DFT results

Ba7Ta8O24 [Pm-3m], compare: mixture by RPBE -> band gap in RPBE 0.00 eV
Hf2AlN MAX phase, compare: mixture by RPBE -> band gap in RPBE 0.00 eV
orthorhombic potassium permanganate [Pnma], compare: mixture by RPBE -> band gap in RPBE 2.13 eV
orthorhombic Re23OsAl24Si24 [Amm2], compare: mixture by RPBE -> band gap in RPBE 0.00 eV
hexagonal copper(II) selenide [P63mc], compare: structure by RPBE -> band gap in RPBE 0.00 eV
rhombohedral Sr5Te2S3 [R-3m], compare: mixture by RPBE -> band gap in RPBE 1.62 eV
hexagonal Na3Pt [P63/mmc], compare: elements by RPBE -> band gap in RPBE 0.00 eV
hexagonal CrAl3C3 [P63/mmc], compare: mixture by RPBE -> band gap in RPBE 0.74 eV
hexagonal Y3Co8Ge [P63/mmc], compare: mixture by RPBE -> band gap in RPBE 0.00 eV
monoclinic Ta2Au6Al [C2/m], compare: mixture by RPBE -> band gap in RPBE 0.00 eV
orthorhombic Ti2TaMo3Ru [Pnma], compare: mixture by RPBE -> band gap in RPBE 0.00 eV
AgNiAlBr6 [R3], compare: mixture by RPBE -> band gap in RPBE 1.14 eV
rhombohedral WB6O12 [R-3], compare: mixture by RPBE -> band gap in RPBE 3.34 eV
cubic PaAl3 [Pm-3m], compare: structure by RPBE -> band gap in RPBE 0.00 eV
tetragonal Ti2Fe4SnSi [P4/mmm], compare: mixture by RPBE -> band gap in RPBE 0.15 eV